r²SCAN+rVV10 gives Cs3GaF6 (space group Fm-3m, No. 225) a density ρ of 4.78 g/cm³ and a cohesive energy of 4.16 eV atom⁻¹.
r²SCAN+rVV10 gives Cs2NaLuI6 (space group Fm-3m) a density ρ of 4.69 g/cm³, an E_compound − E_competing phases of 11 meV atom⁻¹ and a cohesive energy of 3.25 eV atom⁻¹.